Simulation summary

According to HSE06, monoclinic In6Al5GeP10Sb2 (No. 8) (two widely spaced dopants) has a N(E) within ~0.4 eV of E_F of 0.097 states/eV per atom.
At the r²SCAN level, As substituting for P (3-fold site) in VNiP (P-62m) (1 in 9) shows a N(E) within ~0.4 eV of E_F of 0.868 states/eV per atom.